First-principles data

| crystal | theory | result |
|---|---|---|
| O/Pd(111) at -4.5% strain | HSE06 (VASP) | O adatom adsorption energy (1/4 ML) -0.557 eV; Δφ(θ = 1/4 ML) 0.59 eV |
| a Σ9(221) grain boundary in Cu with S in hole 3, in a 2-fold cell | PET-MAD (a learned potential) | ΔE_seg per defect -0.485 eV; excess free volume 0.633 Å |
| carbon dopant replacing silicon at film site 1, next to 6 Ti and 2 Si atoms, in sample 11 of an amorphous Ti0.50Si0.50 contact to silicon | HSE06 with spin–orbit coupling (our DFT code) | segregation energy with respect to a bulk site 0.389 eV; change in electron Schottky barrier height -0.0161 eV |
| B migration along the Si⁰-Si³⁺-O path at a rough Si(001)/SiO2 interface (entry 19, Si-Si bond length 2.35 Å, Si-O-Si angle 140°) | PET-MAD (a learned potential) | reaction energy of the hop 0.729 eV; migration energy barrier 2.00 eV |
| O2 on Ir(111), with oxygen at 1/2 ML | PET-MAD (a learned potential) | ΔE‡(O2 dissociation) 0.00 eV; dissociative chemisorption energy ΔE_diss of O2 -3.38 eV |
| Σ19(116) Mo grain boundary with S at interstitial sites 1 and 3 | LDA (SIESTA, on a learned potential's structure, single-ζ) | RA 1.087 fΩ m² |
| Sn for Si in plane 2 (site 2, with 1 Hf and 4 Si as neighbours) at a contact of amorphous Hf0.50Si0.50 on Si, sample 3 | r2SCAN | volume increase due to the dopant 10.1 Å^3; energy retained once the dopant has been removed 0.00013 eV; absolute residual volume change after dopant removal 0.12 Å^3 |
| O_ads on Zr(0001) (O2 dose 100 L, dosing temperature 300 K) | PET-MAD (a learned potential) | adsorption energy of the last-adsorbed oxygen atoms -6.46 eV; integral adsorption energy per O atom -6.82 eV |
| O2 on Os(0001) with 3/8 ML of preadsorbed O next to the pair | HSE06 (VASP) | ΔE‡(O2 dissociation) 0.33 eV; dissociative chemisorption energy ΔE_diss of O2 -2.96 eV |
| rhodium Σ5(310) boundary with an interstitial oxygen impurity at site #1 | PET-MAD (a learned potential) | ΔE_seg per defect -0.906 eV; excess free volume 0.580 Å |
| O/V(110) at -2% strain | the mean of r²SCAN and BEEF-vdW | O adatom adsorption energy (1/4 ML) -5.08 eV; differential O adsorption energy from 1/4 to 1/2 ML -4.40 eV; incremental adsorption energy of O from 1/2 to 1 ML coverage -3.33 eV; Δφ(θ = 1/4 ML) -0.21 eV; ν(O–surface) at 1/4 ML coverage 507 cm⁻¹; energy change on swapping the surface and subsurface layers under oxygen 0.00 eV/atom |
| a Σ5(210) grain boundary in Cu, second form | PET-MAD (a learned potential) | boundary energy γ 1.06 J/m²; excess free volume 0.285 Å |